Crystal; Symmetry; Case; Method; Result
Zr2Ni2AlBi; I-42d; electrons; HSE06 + SOC; "S (900 K, doping 1e+18 cm⁻³) -304 uV/K; S (900 K, doping 1e+19 cm⁻³) -396 uV/K; S (900 K, doping 1e+20 cm⁻³) -276 uV/K; S (900 K, doping 1e+21 cm⁻³) -112 uV/K"
Ag2TeSe; Cm; holes; HSE06 + SOC; "S (300 K, doping 1e+18 cm⁻³) -11 uV/K; S (300 K, doping 1e+19 cm⁻³) -11 uV/K; S (300 K, doping 1e+20 cm⁻³) -12 uV/K; S (300 K, doping 1e+21 cm⁻³) 9 uV/K"
TlDySe₂; R3̄m; -; r2SCAN+rVV10; "Tl c-axis RMS displacement at 298 K 0.149 angstrom; Tl RMS displacement ⊥ c at 298 K 0.148 angstrom; Dy c-axis RMS displacement at 298 K 0.103 angstrom; Dy RMS displacement ⊥ c at 298 K 0.088 angstrom; Se c-axis RMS displacement at 298 K 0.099 angstrom; Se RMS displacement ⊥ c at 298 K 0.096 angstrom"
MgIn₂TiO₆; R3; temp. 300 K; DFT (r2SCAN); "κph 8.3 W/(m·K); lattice contribution to thermal conductivity in the isotopically pure limit 8.3 W/(m·K); lattice thermal conductivity at a grain size of 100 nm 4.5 W/(m·K); lattice thermal diffusivity (D_lat) 3.0 mm²/s; CV per unit volume 2.80 MJ/(m³ K); heat-capacity-weighted anharmonic linewidth (% of frequency) 2.1"
Rb₂PrCl₅; Pnma; temp. 300 K; r2SCAN+rVV10; "frequency at which the normalised accumulated lattice thermal conductivity for 100 nm crystallites reaches 50% 32 cm⁻¹; frequency at which the normalised accumulated lattice thermal conductivity for 100 nm crystallites reaches 90% 93 cm⁻¹"
NaInSe₂; R3̄m; -; DFT (r2SCAN); "avg. on-site spring constant k of Na 27 N/m; avg. on-site spring constant k of In 96 N/m; avg. on-site spring constant k of Se 85 N/m"
monoclinic cobalt diantimonide; P2₁/c; CB electrons; HSE06 + SOC; "S (300 K, doping 1e+18 cm⁻³) 8 uV/K; S (300 K, doping 1e+19 cm⁻³) 7 uV/K; S (300 K, doping 1e+20 cm⁻³) -3 uV/K; S (300 K, doping 1e+21 cm⁻³) -46 uV/K"
Y2Rh2CuSi3; Amm2; -; DFT (r2SCAN); "electron–phonon coupling constant λ 0.31; relative contribution of the three lowest phonon branches to λ 25 %; critical temperature for superconductivity 0.00 K; anisotropic Tc 0.00 K; electronic specific heat coefficient γ including electron-phonon enhancement 9.6 mJ/(K² mol of formula units); electronic density of states N(EF) for both spin directions 0.39 per eV per atom"